Calculated properties

Crystal, Functional, Remark, Result
the reaction SiF3I* → SiF3* + I* on Ni/Si-terminated NiSi(111), harmonic transition-state theory on RPBE//rev-vdW-DF2, "the reactant is unbound in this method, so this means little", log10 k_fwd (s⁻¹) at 200 °C 7.3; log10 k_fwd (s⁻¹) at 300 °C 8.2; log10 k_fwd (s⁻¹) at 400 °C 8.8
reaction C6H6* → cyclo[CCHCHCHCHCH]* + H* on Al-terminated γ-TiAl(110), harmonic transition-state theory on rev-vdW-DF2, this method missed its lab check on barriers, "log10 k_fwd (s⁻¹) at 200 °C -0.4; log10 k_fwd (s⁻¹) at 300 °C 1.9; log10 k_fwd (s⁻¹) at 400 °C 3.4; log10 of the reverse rate constant in s⁻¹ at 300 °C, per site at unit coverages 3.3; log10 of the reaction probability per gas-surface collision at 300 °C -9.3"
surface reaction CCCC_ads → CCC_ads + C_ads over Ir(211), harmonic transition-state theory on r²SCAN+rVV10//rev-vdW-DF2, the same calculation in rev-vdW-DF2 missed its lab check on barriers, "log10 k_fwd (s⁻¹) at 200 °C 0.0; log10 k_fwd (s⁻¹) at 300 °C 2.3; log10 k_fwd (s⁻¹) at 400 °C 3.9; log10 of the reverse rate constant in s⁻¹ at 300 °C, per site at unit coverages -0.1"
"MoSi2(10-11) surface reaction SiCl2I2* → SiCl2I* + I* (hexagonal crystal structure, Si-terminated slab)", harmonic transition-state theory on optB88-vdW//rev-vdW-DF2, the same calculation in rev-vdW-DF2 missed its lab check on barriers; the surface itself rearranges, "log10 k_fwd (s⁻¹) at 200 °C 7.6; log10 k_fwd (s⁻¹) at 300 °C 8.5; log10 k_fwd (s⁻¹) at 400 °C 9.1; log10 of the reverse rate constant in s⁻¹ at 300 °C, per site at unit coverages -2.6; log10 of the reaction probability per gas-surface collision at 300 °C -2.5"
POF3* → PF3* + O* on Rh(111), harmonic transition-state theory on r²SCAN+rVV10//rev-vdW-DF2, the same calculation in rev-vdW-DF2 missed its lab check on barriers; the slab's lower magnetic state isn't used, "log10 k_fwd (s⁻¹) at 200 °C 11.3; log10 k_fwd (s⁻¹) at 300 °C 11.6; log10 k_fwd (s⁻¹) at 400 °C 11.8; log10 of the reverse rate constant in s⁻¹ at 300 °C, per site at unit coverages 4.4; log10 of the reaction probability per gas-surface collision at 300 °C -0.1"
CH3C(O)CHCHCHCHCH* + O* → CH2C(O)CHCHCHCHCH* + OH* on Mo(110), harmonic transition-state theory on r²SCAN+rVV10//rev-vdW-DF2, "the same calculation in rev-vdW-DF2 missed its lab check on barriers; the barrier may be too low, as DFT didn't follow the whole path", "log10(k_f/s⁻¹) at 200 °C, per site at unit coverages -1.4; log10(k_f/s⁻¹) at 300 °C, per site at unit coverages 1.0; log10(k_f/s⁻¹) at 400 °C, per site at unit coverages 2.7; log10 of the reverse rate constant in s⁻¹ at 300 °C, per site at unit coverages 5.5"
the reaction NH3* → NH2* + H* on Si-terminated C49-TiSi2(021) (axes a < c < b), harmonic transition-state theory on rev-vdW-DF2, this method missed its lab check on barriers, "log10 k_fwd (s⁻¹) at 200 °C 8.2; log10 k_fwd (s⁻¹) at 300 °C 8.9; log10 k_fwd (s⁻¹) at 400 °C 9.5; log10 of the reverse rate constant in s⁻¹ at 300 °C, per site at unit coverages -0.9; log10 of the reaction probability per gas-surface collision at 300 °C -1.2"
the reaction SiF* + H* → HF* + Si* on Si-terminated Mo5Si3(110), harmonic transition-state theory on RPBE//rev-vdW-DF2, -, "log10(k_f/s⁻¹) at 200 °C, per site at unit coverages -13.3; log10(k_f/s⁻¹) at 300 °C, per site at unit coverages -8.6; log10(k_f/s⁻¹) at 400 °C, per site at unit coverages -5.3; log10 of the reverse rate constant in s⁻¹ at 300 °C, per site at unit coverages 5.5"
surface reaction SiHN(CH3)2* → N(CH3)2* + SiH* on the Si termination of TiSi(210) indexed with b < c < a, harmonic transition-state theory on rev-vdW-DF2, this method missed its lab check on barriers, "log10 k_fwd (s⁻¹) at 200 °C 4.2; log10 k_fwd (s⁻¹) at 300 °C 5.9; log10 k_fwd (s⁻¹) at 400 °C 7.1; log10 of the reverse rate constant in s⁻¹ at 300 °C, per site at unit coverages 10.3"
"loss of iodine to the surface, cyclo[C(CH2CH3)(SiI3)CHCHCHCH]* → cyclo[C(CH2CH3)(SiI2)CHCHCHCH]* + I*, on Ni-terminated δ-Ni2Si(100) (axes b < a < c)", harmonic transition-state theory on RPBE//rev-vdW-DF2, -, "log10 k_fwd (s⁻¹) at 200 °C 4.4; log10 k_fwd (s⁻¹) at 300 °C 5.8; log10 k_fwd (s⁻¹) at 400 °C 6.7; log10 of the reverse rate constant in s⁻¹ at 300 °C, per site at unit coverages -12.0; log10 of the reaction probability per gas-surface collision at 300 °C -11.5"
BH2F* → BH2* + F* on W(110), harmonic transition-state theory on rev-vdW-DF2, this method missed its lab check on barriers, "log10 k_fwd (s⁻¹) at 200 °C 7.5; log10 k_fwd (s⁻¹) at 300 °C 8.4; log10 k_fwd (s⁻¹) at 400 °C 9.1; log10 of the reverse rate constant in s⁻¹ at 300 °C, per site at unit coverages 5.8; log10 of the reaction probability per gas-surface collision at 300 °C 0.0"
"surface reaction CH3F_ads → CH3_ads + F_ads on RhAl(110), Al/Rh termination", harmonic transition-state theory on rev-vdW-DF2, this method missed its lab check on barriers, "log10 k_fwd (s⁻¹) at 200 °C 5.9; log10 k_fwd (s⁻¹) at 300 °C 7.2; log10 k_fwd (s⁻¹) at 400 °C 8.2; log10 of the reverse rate constant in s⁻¹ at 300 °C, per site at unit coverages -2.9; log10 of the reaction probability per gas-surface collision at 300 °C -5.4"